[RPBE] PdNi3Pt4Si8 in Pm: near-Fermi-level density of states (DOS, window half-width ≈ 0.4 eV) = 0.313 states/eV per atom, mixing energy relative to PtNiSi2 and PtPdSi2 in the Pm structure = -3.873 meV/atom
[r2SCAN] ordered Hf0.5Ti0.5N in P1, point defect V(Ti) (q = 0) (site 1 of 3), 24-atom cell: near-Fermi-level density of states (DOS, window half-width ≈ 0.4 eV) = 0.309 states/eV per atom
[PBE] TiW2HfO8 in Cmmm: near-Fermi-level density of states (DOS, window half-width ≈ 0.4 eV) = 0.409 states/eV per atom
[PBEsol] Ca2LiAl3 in C2/m: near-Fermi-level density of states (DOS, window half-width ≈ 0.4 eV) = 0.553 states/eV per atom
[PBE] B2 ZrRu in Pm-3m, Mn substituting for Zr, 1 in 16: near-Fermi-level density of states (DOS, window half-width ≈ 0.4 eV) = 0.356 states/eV per atom, spin polarisation near the Fermi level = 7.63 %, cell spin magnetic moment = 4.639 μ_B, largest local magnetic moment (spin contribution) = 3.904 μ_B
[PBE] PbAu4SiP4 in Amm2: near-Fermi-level density of states (DOS, window half-width ≈ 0.4 eV) = 0.321 states/eV per atom
[r2SCAN+rVV10] Au in Fm-3m: near-Fermi-level density of states (DOS, window half-width ≈ 0.4 eV) = 0.286 states/eV per atom, G_VRH = 21.91 GPa, Young's modulus E in the Hill approximation = 62.99 GPa, elastic modulus C11 = 184.8 GPa, elastic modulus C12 = 159.6 GPa, elastic modulus C44 = 31.72 GPa [observed: shear modulus 29 GPa, Young's modulus 77 GPa (298 K, commercially pure), C11 186 GPa (fcc, single crystal, 298 K), C12 157 GPa (fcc), C44 42 GPa (fcc)]
[r2SCAN+rVV10] PbSnMg6O2 in I4/mmm, point defect B(O), 1 in 6: near-Fermi-level density of states (DOS, window half-width ≈ 0.4 eV) = 0.254 states/eV per atom